[LDA] ZrMoTe4 in Pmn21: electronic density of states near the Fermi level (within about 0.4 eV) = 0.553 states/eV per atom
[r²SCAN] HfZrTi2Si2Ge2 in Pm, -1% biaxial strain in the (100) plane: electronic density of states near the Fermi level (within about 0.4 eV) = 0.342 states/eV per atom, strain energy Es = 2.900 meV per atom, average in-plane normal stress (+ tensile, − compressive) = -2.725 GPa
[PBEsol] monoclinic InLiSe in C2/m, No. 12: electronic density of states near the Fermi level (within about 0.4 eV) = 0.155 states/eV per atom
[PBE] orthorhombic Cu8SbAs3 in Amm2, No. 38, -1% biaxial strain parallel to (010): electronic density of states near the Fermi level (within about 0.4 eV) = 0.327 states/eV per atom, strain energy Es = 1.588 meV per atom, average in-plane normal stress (+ tensile, − compressive) = -1.712 GPa
[r²SCAN] hexagonal Hf5Ge3 in P6_3/mcm, No. 193, -1.5% biaxial strain in (10-10), no Poisson relaxation: electronic density of states near the Fermi level (within about 0.4 eV) = 0.432 states/eV per atom, strain energy Es = 9.651 meV per atom, average in-plane normal stress (+ tensile, − compressive) = -5.448 GPa
[PBE] monoclinic Al8C3Si3 in Cm, No. 8, +2% biaxial strain parallel to (001): electronic density of states near the Fermi level (within about 0.4 eV) = 0.189 states/eV per atom, average in-plane normal stress (+ tensile, − compressive) = 3.638 GPa
[SCAN] tetragonal RuCo2PdSi8 in P4/mmm, No. 123: electronic density of states near the Fermi level (within about 0.4 eV) = 0.265 states/eV per atom
[LDA] monoclinic Sn2Mo2Se7Te in Pm, No. 6: electronic density of states near the Fermi level (within about 0.4 eV) = 0.273 states/eV per atom